First-principles data

Task: estimate the transition-state theory on rev-vdW-DF2//r²SCAN+rVV10 result for the reaction O-[C3H9Si]* + Ir(MeCp)(chd) → O-Ir(chd)* + [C3H9Si]MeCp (Ir(MeCp)(chd) = (1,3-cyclohexadiene)(methylcyclopentadienyl)iridium) at a full inhibitor layer of (dimethylamino)trimethylsilane (bound by SiMe3(NMe2) + H* → SiC3H9* + C2H7N; 2.8 per nm²) on a-SiO2 (4.1 OH/nm²) (10 Pa gas pressure, 1.45 nm² cell) (remark: not checked against measurements; from a constrained structure, not a true saddle; one patch of a glass that a learned potential made; the slab has a lower form; with estimated vibrations).
Answer: log10 of the rate constant from the adsorbed state in s⁻¹ at 250 °C -30.0

Q: What does r²SCAN+rVV10 give for the reaction [C6H6N]* + Mo(CO)6 → [C6H6N]Mo(CO)5* + CO at a full inhibitor layer of aniline (bound by aniline → C6H6N* + ½ H2; 4.5 per nm²), less one molecule per cell, on bare TiN(100) surface (lateral cell area: 1.78 nm²) (remark: not checked against measurements; its electronic state is in doubt)?
A: The activation energy E_a referenced to the adsorbed state is 1.44 eV.

Q: What does transition-state theory on optB88-vdW//r²SCAN+rVV10 give for tetrakis(dimethylamido)hafnium adsorbed on a full inhibitor layer of (dimethylamino)dimethyl(3,3,3-trifluoropropyl)silane (bound by SiMe2(C2H4CF3)(NMe2) → SiC6H13NF3* + CH3*; 1.3 per nm²), less one molecule per cell, on clean W(110) (10 Pa gas pressure, 1.48 nm² cell) (remark: not checked against measurements; with estimated vibrations)?
A: The base-10 logarithm of the equilibrium fractional coverage of the intact adsorbate at 250 °C, without reactions is 0.0.

Q: What does transition-state theory on r²SCAN+rVV10 give for the reaction Hf(NMe2)4 → C8H23HfN4* + H* (by C-H scission; Hf(NMe2)4 = tetrakis(dimethylamido)hafnium) at a full inhibitor layer of 1,3-diisopropylimidazol-2-ylidene (bound by IiPr → C9H15N2* + ½ H2; 1.9 per nm²) on clean Ru(0001) (10 Pa gas pressure, 1.57 nm² cell) (remark: not checked against measurements; a product has no bond to the surface, and might desorb; assumes that the H is carried off; with estimated vibrations)?
A: The log10(net TOF / s⁻¹) at 150 °C, without competing reactions is -12.4, the log10(net TOF / s⁻¹) at 250 °C, without competing reactions is -11.3 and the log10(net TOF / s⁻¹) at 350 °C, without competing reactions is -10.5.

Task: estimate the transition-state theory on optB88-vdW//r²SCAN+rVV10 result for H2O adsorbed on a full inhibitor layer of 1-hexyne (bound by BuCCH + OH* → C6H9* + H2O; 5.0 per nm²) on a-HfO2 (6.7 OH/nm²) (10 Pa gas pressure, 1.19 nm² cell) (remark: r2SCAN+rVV10 missed its lab check on layers' densities and losses; one patch of a glass that a learned potential made; the reference surface relaxed to a lower form).
Answer: base-10 logarithm of the equilibrium fractional coverage of the intact adsorbate at 250 °C, without reactions -4.3

Task: estimate the transition-state theory on rev-vdW-DF2//r²SCAN+rVV10 result for the reaction RuCpEt(CO)2 → Ru(C5H5)Et(CO)* + CO* (RuCpEt(CO)2 = dicarbonyl(cyclopentadienyl)(ethyl)ruthenium) at a full inhibitor layer of butanethiol (bound by BuSH → C4H9S* + ½ H2; 6.1 per nm²) on clean Cu(111) (10 Pa gas pressure, 1.48 nm² cell) (remark: not checked against measurements; a surface atom is drawn up, over an unknown barrier; from a constrained structure, not a true saddle; its electronic state is in doubt; the final products' energy is unknown; with estimated vibrations).
Answer: log10(net TOF / s⁻¹) at 150 °C, without competing reactions -42.9, log10(net TOF / s⁻¹) at 250 °C, without competing reactions -35.1 and log10(net TOF / s⁻¹) at 350 °C, without competing reactions -29.7